Simulation summary

crystal & symmetry & theory & result \\
\hline
BiSbO4 & Cmc21 & MVS & hole effective mass (harmonic mean over directions) 2.046 m0 \\
RaAgSCl & P4/nmm & DFT-r2SCAN & C13 34.81 GPa; C33 57.75 GPa; C44 17.98 GPa; Poisson's ratio (Hill) 0.343; aggregate compressional wave velocity V$_{P}$ 3.129 km s⁻¹; transverse acoustic velocity v$_{T}$ in polycrystalline form 1.529 km s⁻¹ \\